Simulation summary

Au₆PbBi [Pmm2, orthorhombic] | DFT (r2SCAN) | lowest optical-branch frequency at the BZ center (negative for an imaginary mode) 25.03 1/cm
manganese(II) niobate [P4₂/mnm, tetragonal] | DFT-PBEsol | lowest optical-branch frequency at the BZ center (negative for an imaginary mode) -57.08 1/cm
Cu₃AsSe₄ [Pm, monoclinic] | PET-OMat-S (machine-learned potential) | lowest optical-branch frequency at the BZ center (negative for an imaginary mode) 27.85 1/cm
C₆H₆Cl₂N₂O [P1̄, triclinic] | rVV10 | lowest optical-branch frequency at the BZ center (negative for an imaginary mode) 45.97 1/cm
ordered Ga₀.₅Al₀.₅P₀.₅As₀.₅ [Pmm2, orthorhombic] | DFT (LDA) | lowest optical-branch frequency at the BZ center (negative for an imaginary mode) 94.70 1/cm | relative permittivity ε_r (electronic contribution, averaged over directions) 10.35 | polarization-averaged long-wavelength refractive index 3.217
BaAuBiSe₃ [P2₁/m, monoclinic] | PET-OMat-S (machine-learned potential) | lowest optical-branch frequency at the BZ center (negative for an imaginary mode) 21.26 1/cm
NaAlSi [P4/nmm, tetragonal], biaxially strained by +2% in the (001) plane | vdW-DF-cx | lowest optical-branch frequency at the BZ center (negative for an imaginary mode) 118.4 1/cm
Co₂AuSn [P4/mmm, tetragonal] | DFT-PBEsol | lowest optical-branch frequency at the BZ center (negative for an imaginary mode) 93.67 1/cm
CuCdAlO₃ [Cm, monoclinic] | SevenNet-l3i5 (machine-learned potential) | lowest optical-branch frequency at the BZ center (negative for an imaginary mode) 25.50 1/cm
hcp nickel [P6₃/mmc, hexagonal], biaxially strained by -1% in the (101̄0) plane | MACE-MPA-0 (machine-learned potential) | lowest optical-branch frequency at the BZ center (negative for an imaginary mode) 138.3 1/cm
ZrPdGe [P6̄m2, hexagonal] | DFT-PBEsol | lowest optical-branch frequency at the BZ center (negative for an imaginary mode) 99.50 1/cm
C₇H₈O₂Te [P1̄, triclinic], at 4 GPa | r2SCAN+D3(BJ) | lowest optical-branch frequency at the BZ center (negative for an imaginary mode) 47.48 1/cm